According to ωB97M-V/SMD//B3LYP-D4, the aqueous oxidation of the Si-Si bond of SiF3-SiH2SiH3 (a cluster model of silicon) by HO2⁻ (3 further explicit waters, etchant at 1 mol/L, multistep oxidation) (remark: this method missed its lab check; another path, with a much lower barrier, may be taken instead) has a gas-phase electronic contribution to the activation free energy at 25 °C of 138.5 kJ mol⁻¹, a solvation contribution to the Gibbs free energy of activation (implicit solvent, 25 °C) of -66.0 kJ mol⁻¹, a ΔZPVE term in ΔG‡ (25 °C) of -14.3 kJ mol⁻¹, a thermal enthalpy contribution to the Gibbs free energy of activation at 25 °C of -5.1 kJ mol⁻¹ and a −TΔS‡ at 25 °C of 11.5 kJ mol⁻¹.

According to ωB97M-V/SMD//B3LYP-D4, Ge–Si oxidation by ClO⁻(aq) in SiGe modeled as the GeH₃-SiH₃ cluster (3 extra explicit waters, c(etchant) = 1 mol/L, oxidation in one step) (remark: this method missed its lab check; only the oxidant's O transfer was searched, and its Cl transfer may be much faster; ωB97M-V's barriers for Ge and SiGe are far above those from measured etch rates) has a gas-phase electronic contribution to the activation free energy at 25 °C of -49.0 kJ mol⁻¹, a solvation contribution to the Gibbs free energy of activation (implicit solvent, 25 °C) of 47.3 kJ mol⁻¹, a ΔZPVE term in ΔG‡ (25 °C) of 9.6 kJ mol⁻¹, a thermal enthalpy contribution to the Gibbs free energy of activation at 25 °C of -2.2 kJ mol⁻¹ and a −TΔS‡ at 25 °C of 56.1 kJ mol⁻¹.

At the ωB97M-V/SMD//B3LYP-D4 level, the rupture of the Si–N linkage upon H₂PO₄⁻ attack on Si(NH₂)(OH)₂–N(SiH₃)₂ (a molecular model of silicon nitride) in aqueous media (associative pathway, 3 additional explicit waters, etchant concentration 1 mol/L) (remark: this method missed its lab check; probably overstates the barrier, as another protonated group would leave first; ωB97M-V's Si-N barriers are far below those from measured etch rates) shows a gas-phase electronic contribution to the activation free energy at 25 °C of 85.5 kJ mol⁻¹, a solvation contribution to the Gibbs free energy of activation (implicit solvent, 25 °C) of -43.9 kJ mol⁻¹, a ΔZPVE term in ΔG‡ (25 °C) of -3.5 kJ mol⁻¹, a thermal enthalpy contribution to the Gibbs free energy of activation at 25 °C of -2.0 kJ mol⁻¹ and a −TΔS‡ at 25 °C of 3.7 kJ mol⁻¹.

At the ωB97M-V/SMD//B3LYP-D4 level, the wet-etch step in which aqueous OH⁻ and N(CH₃)₄⁺ together break the Si-Ge bond of the SiGe model SiH(GeH₃)(OH)-GeH₃ (3 more waters included explicitly, 1 mol dm⁻³ etchant with its components already associated, proceeds associatively) (remark: this method missed its lab check; ωB97M-V's barriers for Ge and SiGe are far above those from measured etch rates) shows a gas-phase electronic contribution to the activation free energy at 25 °C of -5.3 kJ mol⁻¹, a solvation contribution to the Gibbs free energy of activation (implicit solvent, 25 °C) of 59.4 kJ mol⁻¹, a ΔZPVE term in ΔG‡ (25 °C) of -2.3 kJ mol⁻¹, a thermal enthalpy contribution to the Gibbs free energy of activation at 25 °C of -5.4 kJ mol⁻¹ and a −TΔS‡ at 25 °C of 13.0 kJ mol⁻¹.

According to ωB97M-V/SMD//B3LYP-D4, aqueous-phase Si–P bond scission in Si(OH)₃–PH₂ by H2O (phosphorus-doped silicon cluster model) (associative reaction in pure water with 3 more waters included explicitly) (remark: this method missed its lab check) has a gas-phase electronic contribution to the activation free energy at 25 °C of 35.5 kJ mol⁻¹, a solvation contribution to the Gibbs free energy of activation (implicit solvent, 25 °C) of -8.0 kJ mol⁻¹, a ΔZPVE term in ΔG‡ (25 °C) of 10.9 kJ mol⁻¹, a thermal enthalpy contribution to the Gibbs free energy of activation at 25 °C of -5.0 kJ mol⁻¹ and a −TΔS‡ at 25 °C of 53.5 kJ mol⁻¹.

At the ωB97M-V/SMD//B3LYP-D4 level, the breaking of the Si-O bond in a cluster model of SiO₂, Si(OH)₃-OSi(OH)₂F, on reaction with HF₂⁻ in the aqueous phase (associative pathway, 3 additional explicit waters, etchant concentration 1 mol/L) (remark: this method missed its lab check) shows a gas-phase electronic contribution to the activation free energy at 25 °C of 15.7 kJ mol⁻¹, a solvation contribution to the Gibbs free energy of activation (implicit solvent, 25 °C) of 26.4 kJ mol⁻¹, a ΔZPVE term in ΔG‡ (25 °C) of 2.2 kJ mol⁻¹, a thermal enthalpy contribution to the Gibbs free energy of activation at 25 °C of -1.3 kJ mol⁻¹ and a −TΔS‡ at 25 °C of 2.5 kJ mol⁻¹.

At the ωB97M-V/SMD//B3LYP-D4 level, Mo-N cleavage by aqueous HF₂⁻ etchant on surface-oxidized Mo nitride (surface cluster model MoO₂(OH)-NHMoO₂OH) (3 added explicit waters, c(etchant) = 1 mol/L, via initial addition of the new group to the metal) (remark: this method missed its lab check; another path, with a much lower barrier, may be taken instead; the metal has fewer neighbors than in many solids, so may react far more easily than its film; the metal may hold too few waters; ωB97M-V's barriers on metals are below measured ones; forms with a further bridge, which can be much lower, were left out) shows a gas-phase electronic contribution to the activation free energy at 25 °C of 80.3 kJ mol⁻¹, a solvation contribution to the Gibbs free energy of activation (implicit solvent, 25 °C) of -66.9 kJ mol⁻¹, a ΔZPVE term in ΔG‡ (25 °C) of 4.5 kJ mol⁻¹, a thermal enthalpy contribution to the Gibbs free energy of activation at 25 °C of -2.4 kJ mol⁻¹ and a −TΔS‡ at 25 °C of 5.4 kJ mol⁻¹.

At the ωB97M-V/SMD//B3LYP-D4 level, the cleavage of the Ge–Si bond by HF in water for the Ge(OH)F₂-SiH₃ cluster model of SiGe (associative pathway, 3 additional explicit waters, etchant concentration 1 mol/L) (remark: this method missed its lab check; ωB97M-V's barriers for Ge and SiGe are far above those from measured etch rates) shows a gas-phase electronic contribution to the activation free energy at 25 °C of 155.1 kJ mol⁻¹, a solvation contribution to the Gibbs free energy of activation (implicit solvent, 25 °C) of -12.3 kJ mol⁻¹, a ΔZPVE term in ΔG‡ (25 °C) of -1.7 kJ mol⁻¹, a thermal enthalpy contribution to the Gibbs free energy of activation at 25 °C of -0.1 kJ mol⁻¹ and a −TΔS‡ at 25 °C of 52.7 kJ mol⁻¹.

At the ωB97M-V/SMD//B3LYP-D4 level, the rupture of the Si–N linkage upon OH⁻ attack on SiF₃–N(SiH₃)₂ (a molecular model of silicon nitride) in aqueous media (associative pathway, 4 additional explicit waters, etchant concentration 1 mol/L) (remark: this method missed its lab check; ωB97M-V's Si-N barriers are far below those from measured etch rates) shows a gas-phase electronic contribution to the activation free energy at 25 °C of 106.4 kJ mol⁻¹, a solvation contribution to the Gibbs free energy of activation (implicit solvent, 25 °C) of -11.1 kJ mol⁻¹, a ΔZPVE term in ΔG‡ (25 °C) of -13.0 kJ mol⁻¹, a thermal enthalpy contribution to the Gibbs free energy of activation at 25 °C of -0.9 kJ mol⁻¹ and a −TΔS‡ at 25 °C of 0.6 kJ mol⁻¹.

At the ωB97M-V/SMD//B3LYP-D4 level, water-induced Si–O bond rupture facilitated by aqueous NH₃ in the organosilicate low-k model compound Si(CH₃)(OH)₂-OSi(OH)₃ (associative pathway, 3 additional explicit waters, etchant concentration 1 mol/L) (remark: this method missed its lab check) shows a gas-phase electronic contribution to the activation free energy at 25 °C of 31.6 kJ mol⁻¹, a solvation contribution to the Gibbs free energy of activation (implicit solvent, 25 °C) of -44.0 kJ mol⁻¹, a ΔZPVE term in ΔG‡ (25 °C) of 19.8 kJ mol⁻¹, a thermal enthalpy contribution to the Gibbs free energy of activation at 25 °C of -6.5 kJ mol⁻¹ and a −TΔS‡ at 25 °C of 70.9 kJ mol⁻¹.

According to ωB97M-V/SMD//B3LYP-D4, the aqueous cleavage of the Si-O bond of Si(GeH3)3-OH (a cluster model of SiGe) by HF2⁻ (3 further explicit waters, etchant at 1 mol/L, associative path) (remark: this method missed its lab check) has a gas-phase electronic contribution to the activation free energy at 25 °C of -62.1 kJ mol⁻¹, a solvation contribution to the Gibbs free energy of activation (implicit solvent, 25 °C) of 54.0 kJ mol⁻¹, a ΔZPVE term in ΔG‡ (25 °C) of 0.3 kJ mol⁻¹, a thermal enthalpy contribution to the Gibbs free energy of activation at 25 °C of -0.6 kJ mol⁻¹ and a −TΔS‡ at 25 °C of 57.8 kJ mol⁻¹.

According to ωB97M-V/SMD//B3LYP-D4, Si-Si oxidation in SiH(SiH₃)(OH)-SiH₃ (Si cluster model) by aqueous H₂O₂ + NH₃ (stepwise oxidation mechanism, with 3 additional explicit waters, etchant as a preformed complex at 1 M) (remark: this method missed its lab check) has a gas-phase electronic contribution to the activation free energy at 25 °C of -24.6 kJ mol⁻¹, a solvation contribution to the Gibbs free energy of activation (implicit solvent, 25 °C) of 4.5 kJ mol⁻¹, a ΔZPVE term in ΔG‡ (25 °C) of 10.4 kJ mol⁻¹, a thermal enthalpy contribution to the Gibbs free energy of activation at 25 °C of -1.9 kJ mol⁻¹ and a −TΔS‡ at 25 °C of 60.2 kJ mol⁻¹.

According to ωB97M-V/SMD//B3LYP-D4, the aqueous cleavage of the Ta-O bond of TaO(OH)2-OTaO(OH)2 (a cluster model of Ta2O5) by water (3 further explicit waters, in pure water, hydrolysis) (remark: this method missed its lab check; the metal has fewer neighbors than in many solids, so may react far more easily than its film; the metal may hold too few waters; ωB97M-V's barriers on metals are below measured ones; forms with a further bridge, which can be much lower, were left out) has a gas-phase electronic contribution to the activation free energy at 25 °C of 98.4 kJ mol⁻¹, a solvation contribution to the Gibbs free energy of activation (implicit solvent, 25 °C) of -41.0 kJ mol⁻¹, a ΔZPVE term in ΔG‡ (25 °C) of -2.6 kJ mol⁻¹, a thermal enthalpy contribution to the Gibbs free energy of activation at 25 °C of -2.5 kJ mol⁻¹ and a −TΔS‡ at 25 °C of 3.7 kJ mol⁻¹.

At the ωB97M-V/SMD//B3LYP-D4 level, the cleavage of the Ga–N bond by HCl in water for the GaCl₂(H₂O)-NHGa(OH)₂(H₂O) cluster model of GaN (pathway with the new ligand coordinating to the metal first, 3 additional explicit waters, preformed etchant complex at 1 mol/L) (remark: this method missed its lab check; the metal has fewer neighbors than in many solids, so may react far more easily than its film; the metal may hold too few waters; ωB97M-V's barriers on metals are below measured ones; forms with a further bridge, which can be much lower, were left out) shows a gas-phase electronic contribution to the activation free energy at 25 °C of 56.7 kJ mol⁻¹, a solvation contribution to the Gibbs free energy of activation (implicit solvent, 25 °C) of 7.4 kJ mol⁻¹, a ΔZPVE term in ΔG‡ (25 °C) of -2.7 kJ mol⁻¹, a thermal enthalpy contribution to the Gibbs free energy of activation at 25 °C of -3.0 kJ mol⁻¹ and a −TΔS‡ at 25 °C of 7.6 kJ mol⁻¹.

At the ωB97M-V/SMD//B3LYP-D4 level, the oxidation by aqueous H₂SO₅ of the Si-Si bond at a (100)-like SiH(OH)-Si edge site of the H-terminated Si10 cage model of silicon (stepwise oxidation mechanism, with 3 additional explicit waters, etchant as a preformed complex at 1 M) (remark: this method missed its lab check) shows a gas-phase electronic contribution to the activation free energy at 25 °C of 16.3 kJ mol⁻¹, a solvation contribution to the Gibbs free energy of activation (implicit solvent, 25 °C) of 28.0 kJ mol⁻¹, a ΔZPVE term in ΔG‡ (25 °C) of 0.7 kJ mol⁻¹, a thermal enthalpy contribution to the Gibbs free energy of activation at 25 °C of -1.5 kJ mol⁻¹ and a −TΔS‡ at 25 °C of 60.5 kJ mol⁻¹.

At the ωB97M-V/SMD//B3LYP-D4 level, the aqueous-phase reaction SiH₃-SiH₃ + OH⁻ (Si–Si cleavage, Si cluster model) (no extra explicit H2O, [etchant] = 1 M, associative mechanism) (remark: this method missed its lab check; the vibrations don't confirm a saddle; with so few waters the barrier may be far off) shows a gas-phase electronic contribution to the activation free energy at 25 °C of -101.5 kJ mol⁻¹, a solvation contribution to the Gibbs free energy of activation (implicit solvent, 25 °C) of 96.8 kJ mol⁻¹, a ΔZPVE term in ΔG‡ (25 °C) of 6.3 kJ mol⁻¹, a thermal enthalpy contribution to the Gibbs free energy of activation at 25 °C of -1.1 kJ mol⁻¹ and a −TΔS‡ at 25 °C of 27.3 kJ mol⁻¹.

According to ωB97M-V/SMD//B3LYP-D4, the aqueous cleavage of the Ga-N bond of GaCl2(H2O)-NH2 (a cluster model of GaN) by HBr (3 further explicit waters, etchant at 1 mol/L, its parts already together, a path on which the metal first binds the new group) (remark: this method missed its lab check; the metal has fewer neighbors than in many solids, so may react far more easily than its film; the metal may hold too few waters; ωB97M-V's barriers on metals are below measured ones) has a gas-phase electronic contribution to the activation free energy at 25 °C of 32.0 kJ mol⁻¹, a solvation contribution to the Gibbs free energy of activation (implicit solvent, 25 °C) of 21.0 kJ mol⁻¹, a thermal enthalpy contribution to the Gibbs free energy of activation at 25 °C of -0.7 kJ mol⁻¹ and a −TΔS‡ at 25 °C of 2.7 kJ mol⁻¹.

At the ωB97M-V/SMD//B3LYP-D4 level, the aqueous cleavage of the Zr-O bond of Zr(OH)3-OZr(OH)3 (a cluster model of ZrO2) by HF (2 further explicit waters, etchant at 1 mol/L, a path on which the metal first binds the new group) (remark: this method missed its lab check; the metal has fewer neighbors than in many solids, so may react far more easily than its film; the metal may hold too few waters; ωB97M-V's barriers on metals are below measured ones; forms with a further bridge, which can be much lower, were left out) shows a gas-phase electronic contribution to the activation free energy at 25 °C of 56.2 kJ mol⁻¹, a solvation contribution to the Gibbs free energy of activation (implicit solvent, 25 °C) of 7.5 kJ mol⁻¹, a ΔZPVE term in ΔG‡ (25 °C) of -12.1 kJ mol⁻¹, a thermal enthalpy contribution to the Gibbs free energy of activation at 25 °C of -3.4 kJ mol⁻¹ and a −TΔS‡ at 25 °C of 7.9 kJ mol⁻¹.

At the ωB97M-V/SMD//B3LYP-D4 level, the aqueous cleavage of the Ti-N bond of TiF3-NHTi(OH)3 (a cluster model of the oxidised surface of a nitride of Ti) by H3PO4 (3 further explicit waters, etchant at 1 mol/L, a path on which the metal first binds the new group) (remark: this method missed its lab check; rough, as its top isn't a saddle; the metal has fewer neighbors than in many solids, so may react far more easily than its film; the metal may hold too few waters; ωB97M-V's barriers on metals are below measured ones; forms with a further bridge, which can be much lower, were left out) shows a gas-phase electronic contribution to the activation free energy at 25 °C of 5.4 kJ mol⁻¹, a solvation contribution to the Gibbs free energy of activation (implicit solvent, 25 °C) of 48.4 kJ mol⁻¹, a ΔZPVE term in ΔG‡ (25 °C) of -13.1 kJ mol⁻¹, a thermal enthalpy contribution to the Gibbs free energy of activation at 25 °C of 4.2 kJ mol⁻¹ and a −TΔS‡ at 25 °C of -9.5 kJ mol⁻¹.

According to ωB97M-V/SMD//B3LYP-D4, the aqueous reaction of OH⁻ and N(CH₃)₄⁺ with Si(NH₂)(OH)₂-NHSiH₃ (a model cluster for Si3N4) that breaks the Si–N bond (3 more waters included explicitly, 1 mol dm⁻³ etchant with its components already associated, proceeds associatively) (remark: this method missed its lab check; probably overstates the barrier, as another protonated group would leave first; ωB97M-V's Si-N barriers are far below those from measured etch rates) has a gas-phase electronic contribution to the activation free energy at 25 °C of 95.9 kJ mol⁻¹, a solvation contribution to the Gibbs free energy of activation (implicit solvent, 25 °C) of -33.6 kJ mol⁻¹, a ΔZPVE term in ΔG‡ (25 °C) of -4.9 kJ mol⁻¹, a thermal enthalpy contribution to the Gibbs free energy of activation at 25 °C of -6.7 kJ mol⁻¹ and a −TΔS‡ at 25 °C of 13.8 kJ mol⁻¹.

At the ωB97M-V/SMD//B3LYP-D4 level, the breaking of the Si-Ge bond in a cluster model of SiGe, Si(SiH₃)₂(OH)-GeH₃, on reaction with HF₂⁻ in the aqueous phase (associative pathway, 3 additional explicit waters, etchant concentration 1 mol/L) (remark: this method missed its lab check; ωB97M-V's barriers for Ge and SiGe are far above those from measured etch rates) shows a gas-phase electronic contribution to the activation free energy at 25 °C of -105.9 kJ mol⁻¹, a solvation contribution to the Gibbs free energy of activation (implicit solvent, 25 °C) of 91.7 kJ mol⁻¹, a ΔZPVE term in ΔG‡ (25 °C) of 6.7 kJ mol⁻¹, a thermal enthalpy contribution to the Gibbs free energy of activation at 25 °C of -1.6 kJ mol⁻¹ and a −TΔS‡ at 25 °C of 58.3 kJ mol⁻¹.

According to ωB97M-V/SMD//B3LYP-D4, aqueous Si–N cleavage of the Si(NH₂)₃-NH₂ cluster model of SiN_x with water as the reactant and HF as the promoter (associative pathway, 3 additional explicit waters, etchant concentration 1 mol/L) (remark: this method missed its lab check; another of the molecules may react from a side branch more easily; ωB97M-V's Si-N barriers are far below those from measured etch rates) has a gas-phase electronic contribution to the activation free energy at 25 °C of -60.8 kJ mol⁻¹, a solvation contribution to the Gibbs free energy of activation (implicit solvent, 25 °C) of 103.3 kJ mol⁻¹, a thermal enthalpy contribution to the Gibbs free energy of activation at 25 °C of -1.1 kJ mol⁻¹ and a −TΔS‡ at 25 °C of 5.3 kJ mol⁻¹.

At the ωB97M-V/SMD//B3LYP-D4 level, aqueous-phase rupture of the Ge–O linkage in GeF₃-OSiH₃, a cluster mimicking the oxide on SiGe, by HF in the presence of H₃O⁺ (3 more waters included explicitly, 1 mol dm⁻³ etchant with its components already associated, proceeds associatively) (remark: this method missed its lab check; the vibrations don't confirm a saddle) shows a gas-phase electronic contribution to the activation free energy at 25 °C of 6.3 kJ mol⁻¹, a solvation contribution to the Gibbs free energy of activation (implicit solvent, 25 °C) of 34.8 kJ mol⁻¹, a ΔZPVE term in ΔG‡ (25 °C) of -5.9 kJ mol⁻¹, a thermal enthalpy contribution to the Gibbs free energy of activation at 25 °C of -0.3 kJ mol⁻¹ and a −TΔS‡ at 25 °C of -1.1 kJ mol⁻¹.